Simulation summary

An O atom (bonded to 2 Ga and 1 Zn at 1.83 to 1.99 Å) in amorphous In-Ga-Zn-O (In:Ga:Zn = 1:3:6) (defect-free, melt-quenched sample 7) was studied in HSE06 on r2SCAN geometries (remark: such values missed their lab check; a learned potential made the glass), where its ¹⁷O quadrupolar coupling constant C_Q equals 5.54 MHz.
Within DFT-r2SCAN, an O atom (bonded to 2 Ga; 2.50 Å from the defect) at an O vacancy (charge +2; the missing O was bonded to 3 Ga; nearest metals Ga at 2.0 Å, Ga at 2.1 Å, Ga at 2.7 Å, Ga at 2.7 Å and Zn at 3.2 Å) in amorphous Ga-Zn oxide (Ga:Zn = 5:1) (remark: such values missed their lab check; a learned potential made the glass; the sign means little, as η is near 1) is found to have a ¹⁷O quadrupolar coupling constant C_Q of -4.58 MHz and an electric-field-gradient (EFG) asymmetry η of 0.92.
Within LAK on r2SCAN geometries, an O atom (neighbours Ga at 1.78 Å (which has 4 O), In at 1.97 Å (4 O); 2.92 Å from the defect) at an O vacancy (charge 0; the missing O was bonded to 2 In and 1 Ga; nearest metals In at 1.8 Å, Ga at 1.8 Å, In at 2.5 Å, Ga at 3.6 Å and Ga at 3.6 Å) in amorphous In-Ga-O with In:Ga = 1:2 (remark: such values missed their lab check; a learned potential made the glass) is found to have a ¹⁷O quadrupolar coupling constant C_Q of -6.86 MHz and an electric-field-gradient (EFG) asymmetry η of 0.26.
Within LAK on r2SCAN geometries, an O atom (bonded to 4 In; to 3 In without the defect; 2.81 Å from the defect) at an O vacancy holding one H (charge -1; as H on metal; the missing O was bonded to 2 In, 1 Ga and 1 Zn; nearest metals Ga at 1.9 Å, Zn at 2.1 Å, In at 2.2 Å, In at 2.4 Å and In at 3.6 Å) in amorphous In-Ga-Zn-O (In:Ga:Zn = 3:2:1) (remark: such values missed their lab check; a learned potential made the glass; it may ionize in a larger cell; metals trap two of the electrons, and in HSE06 such forms are almost never as stable as charge +1) is found to have a ¹⁷O quadrupolar coupling constant C_Q of 3.10 MHz.
Within DFT-r2SCAN, an O atom (bonded to 1 Ga and 2 Zn; 2.92 Å from the defect) at an O vacancy with one H 3.5 Å away (charge -1; as H on metal; the missing O was bonded to 1 In and 2 Ga; the metals nearest to the vacant site are In at 1.5 Å, Ga at 1.7 Å, In at 2.6 Å, Ga at 2.9 Å and Ga at 3.2 Å) in amorphous In-Ga-Zn-O (In:Ga:Zn = 1:2:1) (remark: such values missed their lab check; a learned potential made the glass; metals trap two of the electrons, and in HSE06 such forms are almost never as stable as charge +1; the sign means little, as η is near 1) is found to have a ¹⁷O quadrupolar coupling constant C_Q of 4.13 MHz and an electric-field-gradient (EFG) asymmetry η of 0.98.
An O atom (bonded to 2 In and 1 Ga; 3.84 Å from the defect) at an O vacancy (charge 0; the missing O was bonded to 4 In; nearest metals In at 1.8 Å, In at 1.9 Å, In at 2.4 Å, In at 2.5 Å and Ga at 3.5 Å) in amorphous In-Ga-O with In:Ga = 2:1 was studied in DFT-r2SCAN (remark: such values missed their lab check; a learned potential made the glass), where its ¹⁷O quadrupolar coupling constant C_Q equals 4.63 MHz and its electric-field-gradient (EFG) asymmetry η equals 0.54.
Within DFT-r2SCAN, an O atom (bonded to 2 In and 2 Zn at 1.93 to 2.29 Å) in amorphous In-Zn-O with In:Zn = 1:5 (defect-free, melt-quenched sample 4) (remark: such values missed their lab check; a learned potential made the glass) is found to have a ¹⁷O quadrupolar coupling constant C_Q of 1.71 MHz and an electric-field-gradient (EFG) asymmetry η of 0.73.
Within DFT-r2SCAN, an O atom (bonded to 1 In and 2 Ga; 3.00 Å from the defect) at an O vacancy (charge 0; the missing O was bonded to 3 Ga; nearest metals Ga at 1.5 Å, Ga at 1.7 Å, Ga at 2.5 Å, Ga at 3.3 Å and Ga at 3.5 Å) in amorphous In-Ga-Zn oxide (In:Ga:Zn = 1:4:1) (remark: such values missed their lab check; a learned potential made the glass) is found to have a ¹⁷O quadrupolar coupling constant C_Q of 5.29 MHz and an electric-field-gradient (EFG) asymmetry η of 0.12.